First-principles data

compound & method & F-P bond length within the adsorbate [Å] \\
\hline
PF$_{3}$ on Si-terminated NiSi$_{2}$(111) & rev-vdW-DF2 & 1.60 \\